Computed values

Hf₂Si(211) surface in No. 140; DFT (PBEsol); work function: 4.2 eV